Computed values

crystal & symmetry & theory & magnetic moment per atom [μ_B/atom] \\
\hline
RhLu3S6 & Fdd2 & r2SCAN+rVV10 & 0.00 \\
Ba3GeNb32O56 & Pm & DFT-r2SCAN & 0.00 \\
BeNaAs & P6_3/mmc & r2SCAN+rVV10 & 0.00 \\
Ta7Cu3O19 & P6_3/m & r2SCAN+U & 0.00 \\
Mg2Zr3Sb3 & P63/mcm & r2SCAN+rVV10 & 0.00 \\
HfGa5ZnN7 & P1 & DFT-r2SCAN & 0.00 \\
V2SiO4 & Fd-3m & DFT-r2SCAN & 0.00 \\
MgTi2O2(AsO4)2 & P21/c & r2SCAN+rVV10 & 0.00 \\
CoAsTe & P2_13 & r2SCAN+rVV10 & 0.00 \\
LaYAl4 & F-43m & DFT-r2SCAN & 0.00 \\
PbZr2 & Pnma & DFT-r2SCAN & 0.00 \\
defect chalcopyrite CdAl2S4 & I-4 & DFT-r2SCAN & 0.00 \\